First-principles data

rev-vdW-DF2//r2SCAN+rVV10 predicts that the reaction SiH2CH3* + H* → SiH2* + CH4(g) (elimination from an adsorbed fragment; the group's CH3 leaves with the other site's H) at two neighbouring atoms of a step's edge (Si-SiH2CH3 and Si-H) on otherwise H-terminated Si(001)-(2×1) with nonrebonded SB steps (4.73 nm² surface cell) (remark: not checked against measurements) has an activation energy E$_{a}$ of 2.78 eV.

rev-vdW-DF2//r2SCAN+rVV10 gives the reaction O-H* + SiH2(NHtBu)2 → O-SiH(NHtBu)2* + H2 (first ligand exchange) on amorphous SiO2 with 4.1 OH per nm² (1.45 nm² cell) (remark: r2SCAN+rVV10 missed its lab check on barriers; one patch of a glass that a learned potential made) an intrinsic activation energy (adsorbed state to transition state) of 1.72 eV, an E$_{TS}$ relative to the separated reactants of 0.44 eV, a transition-state energy relative to the adsorbed products of 2.40 eV and an overall energy barrier including desorption (largest rise from any state to a subsequent one) of 1.72 eV.